Ga5Al3Sb8 (Cmm2), As substituting for Sb (next to 3 Al and 1 Ga), 1 in 16; PBE0; computed largest spacing between adjacent energy levels near the Fermi level: 1.635 eV; computed electronic gap between occupied and empty levels: 1.635 eV
BeZn4S3Te2 (R3m); HSE; computed largest spacing between adjacent energy levels near the Fermi level: 1.430 eV; computed electronic gap between occupied and empty levels: 1.430 eV
rhombohedral MoAl5 (R-3c, #167), Mo-site Cd, 1 in every 8 substituted; r²SCAN; unit cell dimension a: 4.909 Å; unit-cell parameter c: 26.53 Å; ⟨d⟩ from the doped site to its 12 NNs: 2.873 Å; relative change in volume per atom: 1.530 %
MgYAl4 (P-3m1), (10-10) surface, 14.3 Å film; DFT-LDA; average DOS within approximately ±0.2 eV of the Fermi level: 0.561 states/eV per atom
cubic Nb6PtAg (Pm-3, #200), Ag-site Au, 1 in every 4 substituted; r2SCAN+rVV10; average DOS within approximately ±0.4 eV of the Fermi level: 1.019 states/eV per atom
MgCrPd6 (Pmmm), Cu substituting for Cr, 1 in 4; HSE; average DOS within approximately ±0.4 eV of the Fermi level: 0.532 states/eV per atom; net μ_spin per cell: 0.075 μ_B; largest atomic spin magnetic moment: 3.802 μ_B
monoclinic Cs4LiAg3Ti2Te8 (C2, #5); PET-MAD-S 1.6 (machine-learned potential); B0: 18 GPa
hexagonal Ca3NiAl3Si2 (P-62m, #189); GGA-PBEsol; formation enthalpy: -0.5 eV per atom
Ti2Al3 (I4/mmm), (100) surface, 7.0 Å film; PET-OMAD-S (machine-learned potential); surface energy γ: 1.7 J m⁻²
tetragonal CaNiAsN (P4/nmm, #129), Ca-site Ba, 1 in every 8 substituted; optB86b-vdW (remark: doubtful: it includes the strain energy of another functional's geometry); substitution energy: 0.8 eV
monoclinic HfTeSe4 (C2/m, #12), two-dimensional (2D) nanosheet, layer count 2; DFT-LDA; E_vac − E_VBM: 5.8 eV
monoclinic Sb2AsTe2 (C2/m, #12); r2SCAN+rVV10; average DOS within approximately ±0.4 eV of the Fermi level: 0.200 states/eV per atom
orthorhombic K2CuNbSe4 (Fddd, #70); HISS; computed band gap: 2.8 eV
tetragonal FeCo2Pt (P4mm, #99), (110)-oriented surface, slab thickness = 3.7 Å; PBEsol+SOC; surface energy γ: 2.6 J m⁻²
triclinic Ga7N2P3As2 (P1, #1), N-site C (site 2 of 2), 1 in every 4 substituted; GGA-PBEsol; computed electronic gap between occupied and empty levels: 0.000 eV
chalcopyrite CdSiAs2, Cd-site Au, 1 in every 10 substituted; r2SCAN+D3(BJ)-ATM; substitution energy: 1.1 eV
rhombohedral Ta2NbCo9 (R-3m, #166), (0001)-oriented surface, slab thickness = 6.2 Å; GGA-PBEsol; average DOS within approximately ±0.2 eV of the Fermi level: 1.044 states/eV per atom; spin polarization near the Fermi level: -66.92 %; largest atomic spin magnetic moment: 0.985 μ_B
monoclinic MgCd5Zn6S9Se3 (Cm, #8), long dopant–dopant distance; GGA-PBEsol (remark: doubtful: the reference from which the result counts may be unsound); pair binding energy (negative = bound): 0.183 eV
orthorhombic Ti4SiN2 (Cmcm, #63); r²SCAN; V/N: 12 Å3/atom
monoclinic LaCO (C2/m, #12), C-site N, 1 in every 8 substituted; GGA-PBEsol; substitution energy: -1.4 eV
tetragonal Co2PtNiAl2 (P4mm, #99), (110)-oriented surface, slab thickness = 5.9 Å; GGA-PBEsol; surface energy γ: 2.2 J m⁻²
hexagonal Pt3In2 (P63/mmc, #194), In-site Ga (site 2 of 3), 1 in every 16 substituted; GGA-PBEsol; substitution energy: -0.1 eV
hexagonal Cu3Sn (P63/mmc, #194); DFT-LDA; average DOS within approximately ±0.4 eV of the Fermi level: 0.283 states/eV per atom
wurtzite-derived BeSiN2, N-site Cl (site 1 of 2), doped with 12.5% chlorine; r²SCAN; computed electronic gap between occupied and empty levels: 1.827 eV